DFT results

Calculations on Hf2SiGe3 in C2 with AM05 yield a density of states within about 0.2 eV of the Fermi level of 0.322 states/eV per atom.

Calculations on Mg2Fe3Ge in R-3m with r2SCAN yield a density of states within about 0.2 eV of the Fermi level of 0.706 states/eV per atom, a spin polarisation near the Fermi level of -64.96 % and a largest spin moment on one atom of 2.380 μB.